DFT results

We ran PBEsol on MnAg8Cu2 (C2/m) and found that its formation energy per atom is 0.1 eV atom⁻¹.
When a (110)-oriented half-Heusler ZrNiBi surface (8.8 Å slab) is calculated with PBEsol, the workfunction is 4.1 eV.
When a V_Ni^{0} center (next to 3 As and 2 O) in NiAsO2 (P1) (32-atom cell, μ_i = μ_i(pure element)) is calculated with r2SCAN (remark: not the ground state), the energy of formation is 1.0 eV.
We ran TM on Ga substituting for In in Sc2InN3 (P2/m) (1 in 4) and found that its calculated widest DOS gap near the Fermi level E_F is 0.873 eV and its calculated energy of the lowest unoccupied state relative to the highest occupied state is 0.873 eV.
We ran AM05 on a (10-10)-oriented SrMgAg2Ga2 surface (P-3m1) (11.6 Å slab) and found that its density of electronic states g(E) within roughly 0.2 eV on either side of the Fermi level is 0.525 states/eV per atom.
When the (010) surface of Tb2Mo3Si4 (P21/c) (3.4 Å film) is calculated with PBEsol, the net magnetization is 1.3 μ_B/atom.
We ran PBEsol on the (11-20) surface of IrRhCoNi (R3m) (5.3 Å film) and found that its workfunction is 4.9 eV.
When a (101)-oriented Zr2Sn surface (I4/mcm) (6.6 Å slab) is calculated with optB88-vdW, the workfunction is 3.4 eV.
When a Cl_Se center in Zr3Ti3CoSe2 (P-62m) (Cl doping level: 25%) is calculated with HSEsol, the density of electronic states g(E) within roughly 0.4 eV on either side of the Fermi level is 0.477 states/eV per atom.
We ran r2SCAN on Cr2Rh (Fd-3m) and found that its density of electronic states g(E) within roughly 0.4 eV on either side of the Fermi level is 0.796 states/eV per atom.
We ran AM05 on Hg3Zn4Te7 (P1) and found that its calculated energy of the lowest unoccupied state relative to the highest occupied state is 0.148 eV.
When a (110)-oriented NaH3ZnO3 surface (P42bc) (7.6 Å slab) is calculated with PBEsol+D3(BJ), the calculated minimum vertical band gap is 3.201 eV.
When a v_P^{0} center in ZnPVO5 (C2/c) (32-atom supercell) is calculated with PBEsol, the density of electronic states g(E) within roughly 0.4 eV on either side of the Fermi level is 0.127 states/eV per atom, the spin polarization near E_F is 87.61 %, the total magnetization of the cell is 3 μ_B and the highest spin moment of any atom is 0.732 μ_B.
We ran PBEsol on the (110) surface of ScPtAgIn (F-43m) (11.6 Å film) and found that its calculated band gap E_g is 0.0 eV.
We ran r2SCAN on a V_Ir^{0} center in SrIr2Si2 (I4/mmm) (25-atom cell, μ_i = μ_i(pure element)) and found that its energy of formation is 2.5 eV.
We ran PBEsol on MnCo3 (P-6m2) (remark: doubtful) and found that its V/N is 10 Å^3/atom.
We ran PBEsol+SOC on LaCe2Sn3Bi6 (C2/m) (remark: doubtful: it includes the strain energy of another functional's geometry) and found that its ΔH_mix relative to LaSnBi2 (P4/mmm) and CeSnBi2 (P4/mmm) is -1.519 meV per atom.
We ran PBEsol on a (101) film of TaAs2 (about 10 Å thick) and found that its a-axis lattice constant is 3.393 Å, its b-axis length is 9.144 Å, its average nearest-neighbour interatomic distance is 2.659 Å and its thickness excluding van der Waals radii is 8.564 Å.
When a (0001)-oriented Sr2PtSn6 surface (P-3m1) (12.0 Å slab) is calculated with PBEsol (remark: doubtful: the cells may differ in a second way, such as a distortion that only some of them made, so their differences needn't come from the stated change), the γ_surf is 0.7 J/m².
When Fe3CoPt4Ni6 (Pm) is calculated with r2SCAN (remark: doubtful: it includes the strain energy of another functional's geometry), the ΔH_mix relative to Co2Pt2Ni3 (R-3m) and Fe2Pt2Ni3 (R-3m) is -10.90 meV per atom.
When Cr substituting for Fe (site 2 of 2) in FeSi2 (Cmce) (1 in 8) is calculated with r2SCAN, the energy of substitution is 1.2 eV.
When Pb substituting for Sc (site 2 of 2) in Sc2InAlN4 (P4mm) (1 in 8) is calculated with r2SCAN, the calculated widest DOS gap near the Fermi level E_F is 0.248 eV.
We ran HSE06 on a neutral Rh-on-Y antisite in YScRhNi (F-43m) (32-atom cell) and found that its density of electronic states g(E) within roughly 0.4 eV on either side of the Fermi level is 0.486 states/eV per atom.
We ran r2SCAN on a Sb_Be center in wurtzite beryllia (substituted fraction x = 1/24) and found that its energy of substitution is 12.1 eV.
We ran vdW-DF2 on a (11-20) film of LaRhGe (about 8 Å thick (on the ordered crystal's own axes)) and found that its workfunction is 4.2 eV.
We ran PET-OMat-S (machine-learned potential) on a V_Ta^{0} center in TaWCr2 (Fm-3m) (32-atom cell, μ_i = μ_i(pure element)) and found that its energy of formation is 4.3 eV.
We ran r2SCAN on the (001) surface of Sr3ZnIn (Cmcm) (8.5 Å film) and found that its average nearest-neighbour interatomic distance is 3.382 Å, its slab thickness between the outermost nuclei is 5.777 Å and its minimum interatomic distance is 3.251 Å.
We ran r2SCAN+D3(BJ)-ATM on C substituting for N (site 2 of 2) in Hf4InN3 (P63/mmc) (1 in 18) and found that its density of electronic states g(E) within roughly 0.4 eV on either side of the Fermi level is 0.220 states/eV per atom.
We ran r2SCAN+SOC on a H_i^{0} center in BaPd2Bi3 (R-3m) (24-atom cell, μ_i = μ_i(pure element)) (remark: doubtful: it includes the strain energy of another functional's geometry) and found that its energy of formation is 1.5 eV.
We ran HSE06 on a Mg_Ni center (site 2 of 2) in BaNi4O8 (R-3m) (substituted fraction x = 1/8) (remark: doubtful: the cells may differ in a second way, such as a distortion that only some of them made, so their differences needn't come from the stated change) and found that its highest spin moment of any atom is 0.875 μ_B.
When the (001) surface of Pt5NiCu6 (Immm) (11.4 Å film) is calculated with HSE06, the calculated band gap E_g is 0.0 eV.
We ran r2SCAN on a V_Si^{0} center (site 2 of 7) in SnSi7C2 (Cm) (30-atom supercell) and found that its density of electronic states g(E) within roughly 0.4 eV on either side of the Fermi level is 0.094 states/eV per atom.